DFT results

| Crystal | System | Method | Remark | Molecular adsorption energy (negative if bound) [eV] |
|---|---|---|---|---|
| amorphous SiO2 with 4.1 OH per nm² | trimethylaluminium adsorbed on a full inhibitor layer of bis(dimethylamino)dimethylsilane (bound by SiMe2(NMe2)2 + H* → SiC4H12N* + C2H7N; 2.1 per nm²), less one molecule per cell,, 1.45 nm² cell | rev-vdW-DF2//r²SCAN+rVV10 | not checked against measurements; one patch of a glass that a learned potential made; the reference layer relaxed to a lower form; the slab has a lower form | -1.01 |
| bare Ru(0001) | tetrakis(dimethylamido)hafnium adsorbed on a full inhibitor layer of N,N-dimethylaniline (bound by PhNMe2 → C8H10N* + ½ H2; 1.9 per nm²), less one molecule per cell,, 1.57 nm² cell | r²SCAN+rVV10 | not checked against measurements | -2.49 |